First-principles data

Ir3Ru2 (C2/c, monoclinic), (112)-oriented surface | r2SCAN | E_vac − EF: 5.19 eV
Ag4BaGa2 (Cmmm, orthorhombic), (041)-oriented surface | r2SCAN | E_vac − EF: 3.58 eV
GaGeZr (Cmcm, orthorhombic), (021)-oriented surface | r2SCAN | E_vac − EF: 4.07 eV
CaCu5-type LaNi5 (P6/mmm, hexagonal), (11-20)-oriented surface | r2SCAN | E_vac − EF: 3.74 eV [experiment: LaNi5 (phase not stated): work function 3.47 eV (1200 to 1450 K, thermionic, at maximum emission current, thermionic emission)]
Th2Al (I4/mcm), (310) surface | r2SCAN+rVV10 | E_vac − EF: 3.44 eV
B2Be3Mo2 (Cmmm, orthorhombic), (150)-oriented surface | r2SCAN | E_vac − EF: 4.73 eV
PdCuZn3 (Pnma), (015) surface | r2SCAN | E_vac − EF: 4.73 eV
PdSb3Zr2 (P-4m2, tetragonal), (001)-oriented surface | LDA | E_vac − EF: 4.83 eV
Cu13Ge2 (P-1, triclinic), (11-2)-oriented surface | r2SCAN | E_vac − EF: 4.85 eV
La3Pd4 (R-3, rhombohedral), (10-10)-oriented surface | r2SCAN | E_vac − EF: 2.75 eV
HfNTiZn (Cmcm, orthorhombic), (001)-oriented surface | r2SCAN | E_vac − EF: 3.76 eV
Co2FeSc (R-3m, rhombohedral), (01-15)-oriented surface | r2SCAN | E_vac − EF: 3.78 eV
Zr3RhS (Cmcm), (130) surface | r2SCAN | E_vac − EF: 3.90 eV
Co3Ge2Mn (P-3m1, trigonal), (10-14)-oriented surface | r2SCAN | E_vac − EF: 4.63 eV
Ba3Pt4Sb4 (Immm), (114) surface | r2SCAN+rVV10 | E_vac − EF: 3.71 eV
Nb6PdPt (Pm-3), (201) surface | r2SCAN | E_vac − EF: 4.11 eV